DFT results

clean (110) surface of RuAl, surface Ru atom (bonded to 6 Al and 4 Ru, and to Si and Cl of the adsorbate; 0.2 Å above the adsorbate-free surface's top heavy atom) beside reacted SiHCl3 (split into Cl2Si (on Ru), H (on Ru) and Cl (on Al and Ru)), coverage 1.00 per nm² by PBEsol ΔSCF on r²SCAN+rVV10 geometries (remark: its lab check passed, but had no case like this; other products may be lower) -> ΔBE(Ru 3d5/2) vs. the substrate peak 0.28 eV